Simulation summary

bare Ru(0001), reaction RuCp2 → C10H9Ru* + H* (by C-H scission; RuCp2 = bis(cyclopentadienyl)ruthenium) at a full inhibitor layer of acetic acid (bound by AcOH → C2H3O2* + ½ H2; 7.6 per nm²), less one molecule per cell,, 1.57 nm² cell by optB88-vdW//r2SCAN+rVV10 (remark: not checked against measurements) -> apparent activation energy relative to the separated reactants 2.48 eV, activation barrier from the adsorbed state 3.08 eV, ΔE‡ shift of the TS level by the inhibitor (inhibited − uninhibited, best site on each) 4.03 eV, adsorbed-product state energy with respect to the isolated reactants 2.33 eV
gas-phase ion-pair formation e⁻ + CF2=CFCH=CH2 → CH2CCFCF2⁺ + H⁻ + e⁻, parent molecule: 1,1,2-trifluoro-1,3-butadiene by r2SCAN-D4//ωB97X-D3(BJ) (remark: not checked against measurements) -> thermochemical threshold at 0 K 11.06 eV
transition state of the gas-phase oxidative addition Rh(C2H4)2(acac) + SiH4 → RhH(C2H4)2(SiH3)(acac), singlet path; acac: acetylacetonate by ωB97X-D3(BJ) -> Si···H separation in the bond undergoing cleavage 1.61 Å, MBO(Si–H) for the breaking bond 0.59, Rh···Si separation in the nascent bond 2.51 Å, Mayer bond order between the bond-forming Rh and Si atoms 0.52, Rh···H separation in the nascent bond 1.76 Å, Mayer bond order between the bond-forming Rh and H atoms 0.35
CH3C(O)CHC(CH2)O adsorbed on Rh(111) already carrying 23.5 B adatoms per square nanometre, 1.57 nm² cell by rev-vdW-DF2 (remark: the surface itself rearranges; the layer has a lower arrangement that the search missed; the search may have missed a lower arrangement of the layer) -> shortest adsorbate-to-substrate C–B bond distance 1.62 Å, shortest adsorbate-to-substrate O–B bond distance 1.35 Å, longest C-C bond length in the adsorbate 1.53 Å, max. C-O bond length (adsorbate) 1.47 Å
clean C54 TiSi2(001) versus amorphous SiO2 with 4.1 OH groups per nm², initial uptake of tricarbonyl(trimethylenemethane)ruthenium after the inhibitor pyridine (100 Pa; a full layer wherever it stays), precursor at 10 Pa by transition-state theory on optB88-vdW//r2SCAN+rVV10 (no better than guessing on published processes) (remark: r2SCAN+rVV10 missed its lab check on sticking probabilities; first steps on ideal surfaces, not a film's selectivity; one patch of a glass that a learned potential made; the reference surface relaxed to a lower form; the slab has a lower form; this approach missed its lab check on selectivity; uptake on TiSi2(001) is rough) -> orders of magnitude in uptake-rate ratio, TiSi2(001) over SiO2, at 150 °C -23.3
system of two uncharged Ni atoms in free space, lowest electronic state found, spin-unrestricted by scalar-relativistic r2SCAN -> expectation value of S² at a separation of 2 Å 2.04
tetragonal SrAuSi3 [I4mm], r2SCAN structure by hybrid DFT (HSE06) -> specific Sharvin conductance, (001) plane 0.162 ×10¹⁵ S/m², specific Sharvin conductance, (100) plane 0.472 ×10¹⁵ S/m², specific Sharvin conductance, (110) plane 0.487 ×10¹⁵ S/m², specific Sharvin conductance, (101) plane 0.441 ×10¹⁵ S/m², specific Sharvin conductance, (111) plane 0.469 ×10¹⁵ S/m²
clean Ag(111) slab, etch step HBr(g) → Br (on 3 Ag) + H (on 3 Ag) (HBr breaking its H-Br bond), 1.15 nm² cell by r2SCAN+rVV10 -> Br-H separation at the saddle point (bond broken in the reaction) 1.76 Å, lower bound for the TS imaginary mode (magnitude) 690 1/cm
Si36N22C28H54 model of a-SiCN:H at 39 at% H, reaction Si-CH3 + H2O → Si-OH + CH4 of one molecule with one Si-CH3 bond, at one 1.87 Å bond picked as typical, with the attacked Si bonded to 1 H and 3 C, and the leaving C to 3 H and 1 Si at angles of 105°, 113° and 114° to the bond by r2SCAN+rVV10 (remark: the glass is a bond-switching model) -> ΔE_ZPE (free gas + empty glass → pre-reactive complex) 0.07 eV, zero-point correction to ETS, with the free gas and the empty glass as reference -0.04 eV, ZPE correction to the reaction energy (relative to the free gas and the empty glass, by-product removed to the gas phase) 0.03 eV
CCHCHCC(C)O(ads) on Ir(211) by r2SCAN+rVV10//rev-vdW-DF2 (remark: the same calculation in rev-vdW-DF2 missed its lab check) -> E_form (ref. CH4(g), H2O(g), H2(g)) 7.30 eV
amorphous HfO2 with 6.7×10¹⁴ OH/cm², reaction [CH3O3S]* + Hf(NMe2)4 → NMe2* + [CH3O3S]Hf(NMe2)3* (Hf(NMe2)4 = tetrakis(dimethylamido)hafnium) at a full inhibitor layer of methanesulfonic acid (bound by MeSO3H + OH* → CH3SO3* + H2O; 4.2 per nm²), 1.19 nm² cell, gas at 10 Pa by transition-state theory on optB88-vdW//r2SCAN+rVV10 (remark: not checked against measurements; from a constrained structure, not a true saddle; one patch of a glass that a learned potential made; the constraint may raise the top; with estimated vibrations) -> log10 of the rate constant from the adsorbed state in s⁻¹ at 250 °C -5.6
the reaction Ti(CH3CH(CH3)O)3* → Ti(CH3CH(CH3)O)2* + CH3CH(CH3)O* on Si-terminated C54-TiSi2(111) by harmonic transition-state theory on optB88-vdW//rev-vdW-DF2 (remark: the same calculation in rev-vdW-DF2 missed its lab check on barriers; no saddle was found on the path) -> log10 of the forward rate coefficient in s⁻¹ at 200 °C 2.3, log10 of the forward rate coefficient in s⁻¹ at 300 °C 4.1, log10 of the forward rate coefficient in s⁻¹ at 400 °C 5.3, log10(k_rev/s⁻¹) at 300 °C, per site at unit coverages 9.1
amorphous In-Ga-Zn oxide (In:Ga:Zn = 1:2:1), O atom (bonded to 2 In and 1 Ga; 2.96 Å from the defect) at an O vacancy (charge 0; the missing O was bonded to 3 In and 1 Ga; nearest metals In at 1.3 Å, Ga at 2.0 Å, In at 2.4 Å, In at 2.5 Å and Zn at 3.1 Å) by DFT (r2SCAN) (remark: not checked against measurements; a learned potential made the glass; with the core hole its sign may differ) -> initial-state O 1s binding energy relative to the average for oxygen in the defect-free film -0.08 eV, O 1s binding energy shift in the initial-state approximation, relative to the same atom without the defect 0.22 eV
formation of [SiO(C6H4O2)(OH)2]²⁻ from [SiO2(OH)2]²⁻ and C6H6O2 in aqueous solution with release of H2O, ligand, in any protonation state: catecholate by ωB97M-V/SMD//B3LYP-D4 with 12 explicit outer waters (remark: not checked against measurements, and ωB97M-V/SMD's mean absolute error on binding constants is 1.8 log units) -> log Keq at 25 °C 0.9, standard free energy of reaction (ΔG°_r, 25 °C) -5.3 kJ mol⁻¹
c-In2O3, F_i migration, path: the lowest for long-range travel, charge -1 by DFT (PBEsol) (remark: not checked against measurements) -> lowest principal value of the elastic dipole difference, saddle point minus orientation-averaged ground state (positive = expansive) -2.8 eV, ΔP2 (ΔP1 ≤ ΔP2 ≤ ΔP3), principal values of the saddle-point elastic dipole minus the orientation-averaged ground-state dipole, positive = expansive 1.0 eV, ΔP_max, largest principal elastic dipole of the transition state after subtracting the orientation-averaged ground-state dipole (positive for dilatation of the crystal) 6.4 eV
gaseous SiH2(NHtBu)2⁺, doublet, cation of: bis(tert-butylamino)silane (BTBAS) by ωB97X-D3(BJ) -> lowest Hirshfeld spin population on one tert-butylamido ligand 0.09, highest Hirshfeld spin population on one tert-butylamido ligand 0.87
the transition state of the gas-phase ligand exchange Nb(CH3)3Cl2 + SiH2Cl2 → Nb(CH3)2Cl3 + SiH2ClCH3, singlet path by ωB97X-D3(BJ) -> Si···C separation in the nascent bond 2.42 Å, Mayer bond order between the bond-forming Si and C atoms 0.34
wurtzite-structure (B4) CoO(0001) with 5.7 bridging OH per nm², standing in for the native oxide of cobalt, reaction pyridine → C5H4N* + H* (by C-H scission), 1.40 nm² cell by rev-vdW-DF2//r2SCAN+rVV10 (remark: not checked against measurements; other bonds change too; this method nearly closes the oxide's gap) -> adsorbed-product state energy with respect to the isolated reactants -0.85 eV
the gas-phase dissociation SiF2(NMe2)⁺ → SiF2 + NMe2⁺ by ωB97M-V//ωB97X-D3(BJ) (remark: not checked against measurements; a ground state's spin is unsure; the ion is taken intact, though it has a lower isomer) -> E_diss at 0 K 3.67 eV
surface reaction SiI3N(C(CH3)(NCH3))(CH3)(ads) → SiI2N(C(CH3)(NCH3))(CH3)(ads) + I(ads) on δ-Ni2Si(100) (Ni termination, b < a < c setting) by rev-vdW-DF2 (remark: this method missed its lab check) -> ETS relative to the gas-phase reactant -1.85 eV
amorphous SiO2 with 4.1×10¹⁴ OH/cm², MoCl5 adsorbed on a full inhibitor layer of ethanol (bound by EtOH + OH* → C2H5O* + H2O; 3.4 per nm²), 1.45 nm² cell, gas at 10 Pa by transition-state theory on optB88-vdW//r2SCAN+rVV10 (remark: not checked against measurements; one patch of a glass that a learned potential made; the slab has a lower form; with estimated vibrations) -> log10 of the fractional coverage of physisorbed or chemisorbed intact molecules in equilibrium with the gas at 400 °C, not counting reactions -7.2
adsorbate-free Mo(110) surface, ordered monolayer of the phosphonic acid C18H39O3P (R-PO(OH)2 → RPO3* + H2, R = octadecyl), 3.58 molecules per nm², 1 per cell by rev-vdW-DF2 (remark: this kind of calculation missed its lab check) -> film thickness from the topmost atom of the uncoated substrate to the topmost atom of the monolayer, ignoring hydrogen 17.6 Å
silicon dangling bond with two Si neighbors and one O neighbor, near the interface between Si(001) and HfSiO4, 0.6 Å into the Si from interface 2, the lower (001) face of Si against HfSiO4 by HISS (remark: one site in one model; the same calculation in HSE06 failed its lab check) -> trap energy ET − EV for the +1/0 transition, referenced to the Si valence band 0.48 eV
amorphous Ga2O3, O atom (bonded to 3 Ga; 2.56 Å from the defect) at an O vacancy holding two H (charge 0; as two H on metals; the missing O was bonded to 3 Ga; nearest metals Ga at 1.7 Å, Ga at 1.9 Å, Ga at 2.1 Å, Ga at 2.9 Å and Ga at 3.2 Å) by DFT (r2SCAN) (remark: not checked against measurements; a learned potential made the glass; with the core hole its sign may differ) -> initial-state O 1s binding energy relative to the average for oxygen in the defect-free film 0.02 eV, O 1s binding energy shift in the initial-state approximation, relative to the same atom without the defect -0.07 eV